First-principles data

PBEsol run on ordered Hf0.5Ti0.5IrCoZn in P-4m2, No. 115, Ta_{Ti}, 1 in 4 finished: density of states within about 0.4 eV of the Fermi level = 0.462 states/eV per atom